DFT results

an N dangling bond (backed by three Ga) with added F near the interface of SiO2 on the polar faces of GaN, 1.1 Å into the GaN from interface 2, the N face, (000-1), of GaN against SiO2 by r2SCAN (remark: one site in one model; a metastable level in HSE06; a lower structure may be missing; the passivant doesn't stay bonded at the defect; the defect moves or rebonds away from this site; the same calculation in HSE06 missed its lab check) -> E(0/-1) − EV, with EV of GaN 1.56 eV, E(-1/-2) − EV, with EV of GaN 1.81 eV
V_N–H complex near the Al2O3/GaN(0001) interface, 4.1 Å from the Al2O3/Ga-face GaN(0001) interface (interface 1), on the GaN side by HSE06 (remark: one site in one model; a metastable level; this method missed its lab check) -> E(+1/0) − EV, with EV of GaN 1.98 eV
V_Ga near the HfO2/GaN(0001) interface, d = 4.2 Å from interface 2 into GaN, (000-1) N-face of GaN abutting HfO2, NN: 4 N by HSE06 (remark: one site in one model; this method missed its lab check) -> E(-1/-2) − EV, with EV of GaN 1.60 eV, EC − Et (-1/-2, GaN) 1.61 eV, (-1/-2) charge transition level above the VBM of amorphous HfO2 2.24 eV, conduction band minimum of amorphous HfO2 minus the (-1/-2) charge transition level 3.32 eV, E(-2/-3) − EV, with EV of GaN 2.02 eV, EC − Et (-2/-3, GaN) 1.19 eV
Al vacancy in the interfacial region of pseudomorphic Al0.25Ga0.75N on GaN(0001), 6.1 Å into the Al0.25Ga0.75N from interface 2, the N-face (000-1) of GaN against Al0.25Ga0.75N, site bonded to 4 N by r2SCAN (remark: one site in one model; one charge is only metastable; a broken-symmetry spin state; the same calculation in HSE06 missed its lab check) -> E(+1/0) − EV, with EV of GaN -0.03 eV
interstitial H near Si3N4 on polar GaN faces, 3.7 Å from interface 1 on the GaN side, Ga-polar GaN(0001)/Si3N4, bound to 1 N in the +1 charge state and 2 Ga in the -1 state by HISS (remark: one site in one model; a metastable level in HSE06; the H stays a proton, with its electrons on the stack's own atoms; its depth differs with its charge; the same calculation in HSE06 missed its lab check) -> E(0/-1) − EV, with EV of GaN 2.87 eV
V_Ga near the Al2SiO5/GaN(0001) interface, 6.1 Å deep in GaN from interface 1, the Ga-polar (0001) face of GaN in contact with Al2SiO5, 4-fold N coordinated by r2SCAN (remark: one site in one model; the same calculation in HSE06 missed its lab check) -> E(0/-1) − EV, with EV of GaN 0.85 eV, E(-1/-2) − EV, with EV of GaN 1.26 eV, E(-2/-3) − EV, with EV of GaN 1.67 eV